crystal  space group  method  result
CoNiB  Fmmm  DFT (r2SCAN)  elastic constant (C11) 403 GPa; elastic constant (C12) 173 GPa; elastic constant (C13) 180 GPa; elastic constant (C22) 417 GPa; elastic constant (C23) 178 GPa; elastic constant (C33) 509 GPa
Hf₃ZrP₄  P3m1, #156  DFT (r2SCAN)  theoretical band gap 0.00 eV
CsSrVO₄  P2₁/m, #11  DFT (r2SCAN)  formation energy -2.82 eV per atom
C₂₄H₂₀CdN₁₀O₆  P1̄, #2  r2SCAN+rVV10  electron density of states mass 5.6 m_e; effective density of conduction states at 300 K 3.3e+20 per cm³; distance to the next conduction band 0.11 eV; hole mass 2.3 m_e; hole density of states mass 2.7 m_e; effective density of valence states at 300 K 1.1e+20 per cm³
CaY2S4  Cmcm  DFT (r2SCAN)  field gradient Vzz (Ca) 2.91 ×10²¹ V/m²; field gradient's asymmetry (Ca) 0.44; quadrupole coupling size (Ca) 2.87 MHz; highest NQR line (Ca) 0.603 MHz; field gradient Vzz (Y) -3.04 ×10²¹ V/m²; field gradient's asymmetry (Y) 0.33
SrZrV₂O₈  C2/m, #12  DFT (r2SCAN)  elastic constant (C44) 45.8 GPa; elastic constant (C55) 29.8 GPa; elastic constant (C66) 26.1 GPa; elastic constant (C15) -20.4 GPa; elastic constant (C25) -11.4 GPa; elastic constant (C35) -2.8 GPa
FeNiIrZn  I4̄m2, #119  DFT (r2SCAN)  magnetic moment 1.08 μB per atom
Sc₆C₂O  Pnnm, #58  DFT (r2SCAN)  nearest neighbours (Sc–O) 2.26 Å; nearest neighbours (Sc–C) 2.28 Å
SnTaTe₂  P6₃/mmc, #194  hybrid DFT (HSE06)  theoretical band gap with spin-orbit coupling 0.00 eV
MnNiP₄  P2/m, #10  DFT (r2SCAN)  reflectance (450 nm) 46 %; reflectance (550 nm) 51 %; reflectance (633 nm) 52 %; reflectance (650 nm) 52 %
Fe3Ni2Pd  Cmmm  DFT (r2SCAN)  elastic constant (C11) 232 GPa; elastic constant (C12) 173 GPa; elastic constant (C13) 148 GPa; elastic constant (C22) 231 GPa; elastic constant (C23) 149 GPa; elastic constant (C33) 289 GPa
Cs₂NaAu₂  C2/c, #15  DFT (r2SCAN)  unscreened plasma energy of free electrons 2.00 eV; least unscreened plasma energy over polarisations 1.67 eV; lowest plasmon 6.25 eV; sunlight absorbed by an opaque piece 69 %; daylight through a 10 nm film 64 %; width of hyperbolic range 0.00 eV
Sr₃Zn₄Si₄  Immm, #71  DFT (r2SCAN)  mean Bader charge (Sr) 1.37 e; mean Bader charge (Zn) -0.12 e; mean Bader charge (Si) -0.91 e
Pr3EuAl4O12  C2  DFT (r2SCAN)  hole mass (at 6° from [10−1]) 3.4 m_e; hole mass (along b) 4.2 m_e; hole mass (at 6° from [101]) 9.2 m_e
Ba₂Cu(BO₃)₂  C2/m, #12  DFT (r2SCAN)  electron effective mass 4.50 electron masses
LaMgAuIn  F4̄3m, #216  DFT (r2SCAN)  electrons per atom (filled shells, In 5s) 1.3; band centre from the Fermi level (filled shells, In 5s) -5.54 eV; electrons per atom (filled shells, In 5p) 2.5; band centre from the Fermi level (filled shells, In 5p) -1.97 eV